Calculated properties

Within rev-vdW-DF2, atomic O on the Rh(111) surface (the most weakly bound atom of an adsorbed layer of 5.3 O atoms/nm² (3 per cell), with the others left on the surface, most stable site) is found to have a vibrational frequency of O in the fixed host (lowest of three modes) of 341 cm⁻¹, a vibrational frequency of O in the fixed host (middle of three modes) of 342 cm⁻¹ and a vibrational frequency of O in the fixed host (highest of three modes) of 504 cm⁻¹.